DFT results

Calculations on Li₅AuI₆ (space group P3m1) with r²SCAN+rVV10 yield a calculated energy band gap of 1.65 eV.